Calculated properties

aqueous [Co(C3H3O4)(H2O)5]²⁺, octahedral, singlet, ligand bound by 1 carboxyl O, protonated at carboxyl O; ligand, in any protonation state: malonate / ωB97M-V/SMD//B3LYP-D4 with no outer waters / intrinsic atomic orbital charge on Co: 1.50 e / intrinsic atomic orbital charge on the malonate ligand: -0.46 e / mean intrinsic atomic orbital charge per water ligand: 0.19 e / intrinsic atomic orbital charge on the most positive H: 0.455 e